DFT results

With GGA-PBEsol, we obtain for a substitutional hydrogen impurity at the oxygen site in cubic perovskite ZrBaO3 (on 1 of 24 sublattice sites) (remark: doubtful) a total magnetization of the cell of 0.225 Bohr magnetons and a highest spin moment of any atom of 0.022 Bohr magnetons. Calculations on an isolated sheet of monoclinic WTaS3Se in No. 6 (thickness of 3 layers) with LDA yield a near-Fermi-level density of states (DOS, window half-width ≈ 0.2 eV) of 0.404 states/eV per atom.